DFT results

With r²SCAN, we obtain for a Mn substitutional on Nb in NbW<sub>2</sub>CrP<sub>2</sub> (niobium tungsten chromium phosphide) (space group P4mm, tetragonal) (1/4 substitution) a density of electronic states g(E) within roughly 0.4 eV on either side of the Fermi level of 0.488 states/eV per atom, a spin polarization near the Fermi level of -0.96 % and a largest on-site spin moment of 2.281 μB. Calculations on a P substitutional on O in InCu<sub>3</sub>O<sub>2</sub> (indium copper oxide) (space group R-3m, rhombohedral) (1/8 substitution) with GGA-PBEsol yield a density of electronic states g(E) within roughly 0.4 eV on either side of the Fermi level of 0.148 states/eV per atom. With GGA-PBE, we obtain for a W substitutional on vanadium (5-fold site) in AlVC<sub>2</sub> (aluminum vanadium carbide) (space group P3m1, trigonal) (+2% biaxial strain in the (0001) plane (indexed on the ordered cell), 1 in 8) a density of electronic states g(E) within roughly 0.4 eV on either side of the Fermi level of 0.352 states/eV per atom. With GGA-PBEsol, we obtain for a neutral O vacancy (site 3 of 6) in CaMn<sub>2</sub>Si<sub>4</sub>O<sub>12</sub> (space group C2, monoclinic) (periodic cell with 38 atoms) a density of electronic states g(E) within roughly 0.4 eV on either side of the Fermi level of 0.097 states/eV per atom, a spin polarization near the Fermi level of 99.84 %, a total spin moment m<sub>s</sub> of the cell of 16 μB and a largest on-site spin moment of 3.217 μB. With GGA-PBE, we obtain for TiCoSi (space group Pnma) a density of electronic states g(E) within roughly 0.4 eV on either side of the Fermi level of 0.791 states/eV per atom. Calculations on a neutral Ga vacancy (12-fold site) in intermetallic YCoGa<sub>5</sub> (space group P4/mmm, tetragonal) (periodic cell with 28 atoms) with r²SCAN yield a density of electronic states g(E) within roughly 0.4 eV on either side of the Fermi level of 0.364 states/eV per atom. With r²SCAN+SOC, we obtain for a neutral Hf-on-Ti antisite defect (site 1 of 2) in HfZrTi<sub>4</sub>N<sub>6</sub> (hafnium zirconium titanium nitride) (space group C2/m, monoclinic) (periodic cell with 24 atoms) a density of electronic states g(E) within roughly 0.4 eV on either side of the Fermi level of 0.366 states/eV per atom. Calculations on Al<sub>3</sub>NPSb (space group Cm, monoclinic) with SCAN yield a density of electronic states g(E) within roughly 0.4 eV on either side of the Fermi level of 0.130 states/eV per atom.